Calculated properties

We ran LDA on the niobium cobalt aluminum silicide Nb3CoAl3Si2 in No. 189 and found that its density of states within about 0.2 eV of the Fermi level is 0.438 states/eV per atom.
When intermetallic Ta2WCo in No. 225 (on the lattice of Ta2WRu) is calculated with AM05, the density of states within about 0.2 eV of the Fermi level is 0.736 states/eV per atom, the mean Fermi velocity is 3.431 10⁵ m/s, the spin polarisation near the Fermi level is 32.31 % and the largest spin moment on one atom is 0.970 μB.
When the calcium cobalt silicide CaCo2Si2 in No. 139 (+1.2% biaxial strain in the (001) plane) is calculated with LDA, the density of states within about 0.2 eV of the Fermi level is 0.513 states/eV per atom, the energy relative to the unstrained cell is 3.706 meV/atom and the mean in-plane stress, positive in tension is 3.180 GPa.
When Pb2SiGe2 in No. 8 (on the lattice of Sn2SiGe2) is calculated with HSE06, the density of states within about 0.2 eV of the Fermi level is 0.098 states/eV per atom.
When intermetallic Ta3ZrW2 in No. 123 (on the lattice of Ta3NbW2) is calculated with r²SCAN+SOC, the density of states within about 0.2 eV of the Fermi level is 0.883 states/eV per atom.
We ran MS2 on CuGePSe in No. 160 and found that its density of states within about 0.2 eV of the Fermi level is 0.129 states/eV per atom.
We ran PBEsol on Ga2AlAsP4 in No. 38 and found that its density of states within about 0.2 eV of the Fermi level is 0.201 states/eV per atom, its shear modulus (Hill average) is 14.97 GPa, its Young's modulus (Hill average) is 40.79 GPa, its Poisson's ratio (Hill average) is 0.362, its longitudinal speed of sound in a polycrystal is 4.346 km/s and its transverse speed of sound in a polycrystal is 2.021 km/s.
We ran PBEsol on intermetallic PdNiIn2 in No. 225 and found that its density of states within about 0.2 eV of the Fermi level is 0.400 states/eV per atom, its mean Fermi velocity is 8.690 10⁵ m/s, its shear modulus (Hill average) is 34.29 GPa, its Young's modulus (Hill average) is 94.95 GPa, its elastic constant C11 is 157.6 GPa and its elastic constant C12 is 127.1 GPa.
When the niobium titanium carbide NbTiC2 in No. 59 (on the lattice of ZrTiC2) is calculated with r²SCAN, the density of states within about 0.2 eV of the Fermi level is 0.331 states/eV per atom.
We ran LAK on Hf3Ni2Cu in P4/mmm and found that its density of states within about 0.2 eV of the Fermi level is 0.910 states/eV per atom.
When intermetallic Y2ZnGa3Al4 in No. 115 is calculated with PBEsol, the density of states within about 0.2 eV of the Fermi level is 0.429 states/eV per atom.
When intermetallic LaAu2Al in No. 166 is calculated with LDA, the density of states within about 0.2 eV of the Fermi level is 0.800 states/eV per atom and the mean Fermi velocity is 4.463 10⁵ m/s.
When intermetallic Cu3Mn in No. 166 is calculated with PBEsol (remark: not the ground state), the density of states within about 0.2 eV of the Fermi level is 0.618 states/eV per atom, the mean Fermi velocity is 3.817 10⁵ m/s, the spin polarisation near the Fermi level is -26.19 %, the elastic constant C11 is 264.5 GPa, the elastic constant C12 is 117.9 GPa and the elastic constant C13 is 66.24 GPa.
We ran HSE06 on intermetallic NiAg8 in No. 139 and found that its density of states within about 0.2 eV of the Fermi level is 0.250 states/eV per atom.
We ran HSE12s on Ca2Os2Ge2C in No. 12 (on the lattice of Ca2Fe2Ge2C) and found that its density of states within about 0.2 eV of the Fermi level is 0.266 states/eV per atom.
When the vanadium palladium nitride V2PdN in No. 160 is calculated with r²SCAN+rVV10, the density of states within about 0.2 eV of the Fermi level is 0.647 states/eV per atom and the mean Fermi velocity is 3.059 10⁵ m/s.